Calculated properties

r²SCAN+SOC gives Sc substituting for Ti (site 1 of 3) in Ti5Ta3C4 (R3m) (1 in 20) a density of states N(E) averaged over approximately E_F ± 0.4 eV of 0.580 states/eV per atom.
r2SCAN meta-GGA gives a B atom occupying a N lattice site in CNZr6 (P-31c) (1 out of 4) a density of states N(E) averaged over approximately E_F ± 0.4 eV of 0.872 states/eV per atom.
GGA-PBEsol gives a neutral Zn vacancy in BaCaZn2Ge2 (P-3m1) (24-atom cell) a density of states N(E) averaged over approximately E_F ± 0.4 eV of 0.374 states/eV per atom.
r2SCAN meta-GGA predicts that Os3RuTa12 (I4/mmm) has a density of states N(E) averaged over approximately E_F ± 0.4 eV of 0.454 states/eV per atom and an E_mix (ref. Ta3Ru and Ta3Os, both P4/mmm) of -0.988 meV atom⁻¹.
r2SCAN meta-GGA predicts that Ag3Al4Co4Cu3 (P-1) has a density of states N(E) averaged over approximately E_F ± 0.4 eV of 0.609 states/eV per atom.
N12 gives Bi2Hf3Pd3Sb (P-6) a density of states N(E) averaged over approximately E_F ± 0.4 eV of 0.625 states/eV per atom.
r2SCAN meta-GGA gives a Ni atom occupying a Fe lattice site in Al5FeSc (P4/mmm) (1 out of 4) a density of states N(E) averaged over approximately E_F ± 0.4 eV of 0.364 states/eV per atom.
r2SCAN meta-GGA predicts that a Ge atom occupying a C lattice site (next to 4 Si) in C4HfSi2W (P3m1) (1 out of 16) has a density of states N(E) averaged over approximately E_F ± 0.4 eV of 0.329 states/eV per atom.
r²SCAN+D3(BJ) gives Mo14NbTi (Cmmm) a density of states N(E) averaged over approximately E_F ± 0.4 eV of 0.522 states/eV per atom.
DFT-LDA predicts that a neutral P-on-Ge antisite in CaRh2GeP (I4mm) (25-atom cell) has a density of states N(E) averaged over approximately E_F ± 0.4 eV of 0.536 states/eV per atom.
r2SCAN meta-GGA predicts that an In atom occupying a Si lattice site (next to 1 Si, 5 Ti and 3 Zr) in Si4Ti3Zr2 (P21/c) (1 out of 16) has a density of states N(E) averaged over approximately E_F ± 0.4 eV of 0.613 states/eV per atom.
r²SCAN+rVV10 gives Au substituting for Pd in PdGa5 (I4/mcm) (1 in 4) (remark: doubtful) a density of states N(E) averaged over approximately E_F ± 0.4 eV of 0.210 states/eV per atom.
r2SCAN meta-GGA predicts that C2SiTi2W (P3m1) has a density of states N(E) averaged over approximately E_F ± 0.4 eV of 0.377 states/eV per atom.
r2SCAN meta-GGA predicts that a neutral Co vacancy in Ti4CoZn3 (P4/mmm) (32-atom cell) (remark: doubtful: a missing or small moment may come from starting with too little spin, or none) has a density of states N(E) averaged over approximately E_F ± 0.4 eV of 0.846 states/eV per atom.
GGA-PBEsol predicts that a neutral Bi vacancy (site 1 of 3) in Bi4La2Rh (P-4m2) (supercell size: 28 atoms) has a density of states N(E) averaged over approximately E_F ± 0.4 eV of 0.703 states/eV per atom.
GGA-PBEsol predicts that IrO5Ti2 (C2/m) has a density of states N(E) averaged over approximately E_F ± 0.4 eV of 0.313 states/eV per atom, a spin polarization near E_F of 1.77 % and a largest local magnetic moment (spin contribution) of 0.115 μB.